Simulation summary

At the DFT (LDA) level, a sheet of WMoS2Se2 (Cm) (2 layers) (remark: doubtful) shows an EA of 3.94 eV.
According to r2SCAN+D3(BJ), the (11-20) surface of B2AlP2As (P3m1) (7.0 Å film) has an EA of 4.60 eV.
According to PBE+D3(BJ), a sheet of WSSe (P-3m1) (1 layer) (remark: doubtful) has an EA of 3.95 eV.
According to DFT-PBE, orthorhombic Al$_{2}$InP$_{2}$As (100) (Imm2) (8.0 Å slab) has an EA of 4.00 eV.
According to DFT-r2SCAN, a slab cut parallel to the (010) plane of lanthanum borate (roughly 8 Å in thickness, outermost O sites occupied by Se) has an EA of 3.39 eV.
According to PBE+D3(BJ), an ultrathin sheet of 1T-tin disulfide (4 layers thick) has an EA of 5.23 eV. Experimentally, SnS2 (P-3m1) has an electron affinity of 4.2 eV.
At the DFT (LDA) level, orthorhombic ZnMg$_{2}$O$_{3}$ (001) (Immm) (4.5 Å slab) shows an EA of 3.89 eV.
At the HSE06@PBE level, an ultrathin sheet of hexagonal ordered InSe$_{0.5}$S$_{0.5}$ (P6$_{3}$mc) (3 layers thick) (remark: doubtful) shows an EA of 4.32 eV.
At the DFT-r2SCAN level, an ultrathin sheet of Sn$_{2}$GeS$_{2}$Se$_{4}$ (remark: doubtful) shows an EA of 5.35 eV.
According to rev-vdW-DF2, a sheet of InGaSSe (Cm) (1 layer) has an EA of 4.57 eV.
According to DFT-r2SCAN, an ultrathin sheet of ordered SnMg$_{0.5}$Cd$_{0.5}$O$_{2}$ (remark: doubtful) has an EA of 3.56 eV.
According to DFT-r2SCAN, the (010) surface of AlNbO4 (Pnc2) (11.5 Å film) has an EA of 4.16 eV.